DFT results

Si–N bond cleavage in SiH2(NH2)-NHSiH3 (a cluster model of H-rich nitride or polysilazane) by HF2⁻ in aqueous solution (3 further explicit waters, etchant at 1 mol/L, associative path) was studied in DLPNO-CCSD(T)/CBS//B3LYP-D4 plus ωB97M-V/SMD solvation (remark: this method missed its lab check), where its free energy of the pre-reaction complex with respect to the isolated reactants at 25 °C equals 29.3 kJ mol⁻¹, its Gibbs free energy of the first transition state (Si-F bond formation) relative to the separated reactants at 25 °C equals 43.0 kJ mol⁻¹, its ΔG for forming the first intermediate, an adduct, from the separate reactants at 25 °C equals -35.5 kJ mol⁻¹, its G_rel(TS2) at 25 °C (Si–F bond making, isolated reactants = 0) equals 11.3 kJ mol⁻¹, its G(INT2, adduct) − G(separated reactants) at 25 °C equals -10.7 kJ mol⁻¹ and its ΔG‡ for H transfer via TS3 measured from the separated reactants at 25 °C equals 5.9 kJ mol⁻¹.